Simulation summary

- Si-O bond breaking by HF2⁻(aq) in SiO2 modeled as a Si(OH)3-OSiH3 cluster, 4 additional explicit water molecules, 1 M etchant, associative mechanism: ωB97M-V/C-PCM//B3LYP-D4 (remark: this method missed its lab check) G_rel of the intermediate (adduct, 25 °C, separated reactants as reference) 23.9 kJ mol⁻¹